Computed values

Zr2WTi2C5 in R-3m, P substituting for C (next to 6 Ti), 1 in 20
functional: GGA-PBEsol
energy of substitution: 0.22 eV

D022 niobium trialuminide, tin-for-aluminum substitution (Sn_Al) (site 2 of 2), 1/27 substitution
functional: MACE-MPA-0 (machine-learned potential)
energy of substitution: 0.98 eV

cadmium diarsenide in #98, platinum-for-arsenic substitution (Pt_As), 1/16 substitution
functional: optB86b-vdW
remark: doubtful: it includes the strain energy of another functional's geometry
energy of substitution: 1.36 eV

cobalt distannide in #140, gallium-for-cobalt substitution (Ga_Co), 1/8 substitution
functional: DFT-LDA
remark: doubtful: it includes the strain energy of another functional's geometry
energy of substitution: 1.08 eV

Ag2Au4Pd5 in #2, copper-for-silver substitution (Cu_Ag), 1/6 substitution
functional: PET-OMAD-S (machine-learned potential)
energy of substitution: 0.02 eV

Al7As2P5 in #8, cadmium-for-aluminum substitution (Cd_Al) (site 6 of 7), 1/21 substitution
functional: r2SCAN+D3(BJ)
energy of substitution: 2.15 eV

InMgSr3 in #15, silicon-for-indium substitution (Si_In), 1/6 substitution
functional: PET-MAD-S 1.6 (machine-learned potential)
energy of substitution: 0.58 eV

Ir4MnSi3Y2 in #115, zirconium-for-yttrium substitution (Zr_Y), 1/8 substitution
functional: PET-OMat-S (machine-learned potential)
remark: not the ground state
energy of substitution: 0.74 eV